First-principles data

SiOCH, modeled as methylated amorphous SiO2 with 2.8 Si-CH3 and 1.4 OH per nm², WCl5 adsorbed, 1.45 nm² cell
functional: r2SCAN+rVV10
remark: one patch of a glass that a learned potential made; the slab may have a lower form
dipole moment change per cell upon adsorption (positive end outward = positive): -0.59 e Å
zero-point energy correction to the adsorption energy: 0.03 eV
entropy change upon adsorption within the harmonic approximation, T = 250 °C, p = 1 bar: -187 J/(mol K)